Calculated properties

Calculations on an O atom (bonded to 1 In and 2 Ga; 3.44 Å from the defect) at an O vacancy holding two H (charge +2; as one H on metal and a hydroxyl; the missing O was bonded to 2 In and 2 Zn; nearest metals Zn at 1.7 Å, Zn at 1.9 Å, In at 2.9 Å, In at 3.4 Å and Ga at 3.5 Å) in amorphous InGaZnO4 cooled from the melt at 270 K/ps with r²SCAN (remark: such values missed their lab check; a learned potential made the glass; includes a lasting rearrangement of the glass) yield a ¹⁷O quadrupolar coupling constant C_Q of 4.40 MHz and an electric field gradient asymmetry parameter of 0.22.